First-principles data

amorphous Hf2Si2O5N2, reaction Hf-O + H2O → Hf-OH + H-O of one molecule with one Hf-O bond, at one 2.02 Å bond picked for a low transition state, with the attacked Hf bonded to 3 O and 2 N, and the leaving O to 3 Hf at angles of 122° and 133° to the bond; PBE0-D3(BJ) on r²SCAN+rVV10 geometries (remark: a learned potential made the glass); calculated supercell bandgap at the Γ point prior to insertion of the molecule 4.85 eV; calculated supercell band gap at Γ with the unreacted molecule nearby 4.90 eV
amorphous La2Si2O7, reaction La-O + H2O → La-OH + H-O of one molecule with one La-O bond, at one 2.64 Å bond picked as typical, with the attacked La bonded to 8 O, and the leaving O to 1 Si and 3 La at angles of 94°, 98° and 113° to the bond; PBE0-D3(BJ) on r²SCAN+rVV10 geometries (remark: a learned potential made the glass); calculated supercell bandgap at the Γ point prior to insertion of the molecule 6.96 eV; calculated supercell band gap at Γ with the unreacted molecule nearby 7.03 eV
glassy HfSiO4, reaction Si-O + H2O → Si-OH + H-O of one molecule with one Si-O bond, single site picked for low TS energy, d(Si–O) = 1.59 Å, attacked Si coordination 4 O, leaving O coordination 1 Si + 1 Hf, ∠Si–O–Hf = 117°; PBE0-D3(BJ) on r²SCAN+rVV10 geometries (remark: a learned potential made the glass; the attacked bond doesn't fully break); calculated band gap E_g at Γ for the transition structure 6.86 eV; calculated product-state energy gap of the cell at the Gamma point 6.78 eV
glassy Y2O3, reaction Y-O + H2O → Y-OH + H-O of one molecule with one Y-O bond, attack at the Y of one YO5 unit, on a typical 2.49 Å bond whose leaving O is shared by 4 Y at 102°, 114° and 115° to it; r²SCAN+rVV10 (remark: a learned potential made the glass; the molecule falls apart with no barrier; the attacked bond doesn't fully break); calculated product-state energy gap of the cell at the Gamma point 3.94 eV
glassy SiO2, reaction Si-O + H2 → Si-H + H-O of one molecule with one Si-O bond, attack at the Si of one SiO4 unit, 1.64 Å bond picked for low final-state energy, leaving O shared by 2 Si with a bridging angle of 157°; PBE0-D3(BJ) on r²SCAN+rVV10 geometries (remark: a learned potential made the glass); calculated supercell bandgap at the Γ point prior to insertion of the molecule 8.25 eV; calculated supercell band gap at Γ with the unreacted molecule nearby 8.27 eV; calculated band gap E_g at Γ for the transition structure 7.67 eV; calculated product-state energy gap of the cell at the Gamma point 8.11 eV
SiBCN glass (H atomic fraction 8%, model stoichiometry Si28B24N54C8H10), reaction Si-N + NH3 → Si-NH2 + H-N of one molecule with one Si-N bond, cleavage of one 1.71 Å bond selected for a low-lying TS, attacked Si coordinated to 2 N and 1 C, departing N to 3 Si at 112° and 114° relative to the cleaved bond; r²SCAN+rVV10 (remark: the glass is a bond-switching model; this glass's gap and easiest reactions may be those of defects; the attacked bond doesn't fully break); calculated band gap E_g at Γ for the transition structure 2.62 eV; calculated product-state energy gap of the cell at the Gamma point 2.63 eV
amorphous GeO2, reaction Ge-O + H2O → Ge-OH + H-O of one molecule with one Ge-O bond, at one 1.76 Å bond picked as typical, with the attacked Ge bonded to 4 O, and the leaving O to 2 Ge at an angle of 126° to the bond; PBE0-D3(BJ) on r²SCAN+rVV10 geometries (remark: a learned potential made the glass; the highest of 2 saddles); calculated band gap E_g at Γ for the transition structure 5.75 eV
glassy HfO2, reaction Hf-O + HF → Hf-F + H-O of one molecule with one Hf-O bond, single reaction site chosen for low E_TS and low E_product, 1.92 Å bond, first shell of attacked Hf: 7 O, of leaving O: 2 Hf, θ(Hf–O–Hf) = 113°; PBE0-D3(BJ) on r²SCAN+rVV10 geometries (remark: a learned potential made the glass; the molecule falls apart with no barrier; the attacked bond doesn't fully break); calculated product-state energy gap of the cell at the Gamma point 6.50 eV
amorphous silicon oxycarbide with 9% C and no H (modelled as Si42C10O64), reaction Si-O + HF → Si-F + H-O of one molecule with one Si-O bond, at one 1.68 Å bond picked for a low product, with the attacked Si bonded to 3 O and 1 C, and the leaving O to 2 Si at an angle of 125° to the bond; PBE0-D3(BJ) on r²SCAN+rVV10 geometries (remark: the glass is a bond-switching model); calculated supercell bandgap at the Γ point prior to insertion of the molecule 7.16 eV; calculated supercell band gap at Γ with the unreacted molecule nearby 7.08 eV; calculated band gap E_g at Γ for the transition structure 7.14 eV; calculated product-state energy gap of the cell at the Gamma point 7.40 eV
amorphous hydrogenated silicon carbide (a-SiC:H) containing 42 at.% hydrogen (Si40C44H60 model), reaction Si-C + NH3 → Si-NH2 + H-C of one molecule with one Si-C bond, for cleavage of one typical Si–C bond of length 1.91 Å, Si center bound to 4 C, departing C bound to 1 H and 3 Si, angles at C of 107°, 111° and 115° to the bond; PBE0-D3(BJ) on r²SCAN+rVV10 geometries (remark: the glass is a bond-switching model); calculated supercell bandgap at the Γ point prior to insertion of the molecule 4.47 eV; calculated supercell band gap at Γ with the unreacted molecule nearby 4.34 eV; calculated band gap E_g at Γ for the transition structure 4.41 eV; calculated product-state energy gap of the cell at the Gamma point 4.49 eV
amorphous In2O3, reaction In-O + HF → In-F + H-O of one molecule with one In-O bond, at one 2.08 Å bond picked for a low transition state, with the attacked In bonded to 5 O, and the leaving O to 3 In at angles of 118° and 119° to the bond; PBE0-D3(BJ) on r²SCAN+rVV10 geometries (remark: a learned potential made the glass); calculated supercell bandgap at the Γ point prior to insertion of the molecule 2.79 eV
Si22C22O33H66 supercell representing low-k OSG (SiCOH) with one terminal methyl per Si, reaction Si-CH3 + NH3 → Si-NH2 + CH4 of one molecule with one Si-CH3 bond, a single 1.84 Å bond, picked for its low TS energy, between the attacked Si (bound to 3 O, 1 C) and the leaving C (bound to 3 H, 1 Si, angles to the bond 111°, 111°, 112°); PBE0-D3(BJ) on r²SCAN+rVV10 geometries (remark: the glass is a bond-switching model); calculated supercell bandgap at the Γ point prior to insertion of the molecule 7.60 eV; calculated supercell band gap at Γ with the unreacted molecule nearby 7.06 eV; calculated band gap E_g at Γ for the transition structure 5.76 eV; calculated product-state energy gap of the cell at the Gamma point 7.03 eV
a-SiCN:H (21 at.% H, Si46N32C26H28), reaction Si-H + HF → Si-F + H2 of one molecule with one Si-H bond, cleavage of one 1.49 Å bond chosen for a low-lying transition state, between an attacked Si bonded to 1 H, 1 N and 2 C and a leaving H bonded to 1 Si; PBE0-D3(BJ) on r²SCAN+rVV10 geometries (remark: the glass is a bond-switching model; this glass's gap and easiest reactions may be those of defects); calculated supercell bandgap at the Γ point prior to insertion of the molecule 4.64 eV; calculated supercell band gap at Γ with the unreacted molecule nearby 4.88 eV; calculated product-state energy gap of the cell at the Gamma point 4.92 eV
amorphous SiOₓ with x = 1.5 (modelled as Si44O66), reaction Si-Si + H2O → Si-OH + H-Si of one molecule with one Si-Si bond, at one 2.42 Å bond picked for a low transition state and for a low product, with the attacked Si bonded to 2 O and 2 Si, and the leaving Si to 2 O and 2 Si at angles of 102°, 111° and 117° to the bond; PBE0-D3(BJ) on r²SCAN+rVV10 geometries (remark: the glass is a bond-switching model); calculated supercell bandgap at the Γ point prior to insertion of the molecule 4.65 eV; calculated supercell band gap at Γ with the unreacted molecule nearby 4.57 eV; calculated band gap E_g at Γ for the transition structure 4.01 eV; calculated product-state energy gap of the cell at the Gamma point 4.87 eV
a-SiCN:H (39 at.% H, Si36N22C28H54), reaction Si-N + CH3OH → Si-OCH3 + H-N of one molecule with one Si-N bond, at one 1.79 Å bond selected for low product energy, attacked Si coordinated by 4 N, leaving N by 3 Si, Si–N–Si angles of 112° and 127° to the breaking bond; r²SCAN+rVV10 (remark: the glass is a bond-switching model); calculated supercell bandgap at the Γ point prior to insertion of the molecule 3.89 eV; calculated supercell band gap at Γ with the unreacted molecule nearby 3.90 eV; calculated band gap E_g at Γ for the transition structure 3.82 eV; calculated product-state energy gap of the cell at the Gamma point 3.95 eV
glassy Al2O3, reaction Al-O + HBr → Al-Br + H-O of one molecule with one Al-O bond, one typical bond, r = 1.79 Å, θ(Al–O–Al) = 125°/134° to it, nearest neighbors of attacked Al: 4 O, of leaving O: 3 Al; PBE0-D3(BJ) on r²SCAN+rVV10 geometries (remark: a learned potential made the glass); calculated supercell bandgap at the Γ point prior to insertion of the molecule 6.29 eV